Q: What does LDA give for Au₈S [#216] (remark: doubtful: it includes the strain energy of another functional's geometry)?
A: The relative energy vs. the Immm polymorph is 75.39 meV atom⁻¹.

Q: What does PET-OMat-S (machine-learned potential) give for TiSi2-type TiGe₂?
A: The relative energy vs. the Immm polymorph is -143.9 meV atom⁻¹.

Q: What does rSCAN give for Ag₈S [#216] (remark: doubtful: it includes the strain energy of another functional's geometry)?
A: The relative energy vs. the Immm polymorph is 107.1 meV atom⁻¹.

Task: estimate the r2SCAN result for zinc-blende InBi (remark: doubtful: it includes the strain energy of another functional's geometry).
Answer: relative energy vs. the Immm polymorph -94.11 meV atom⁻¹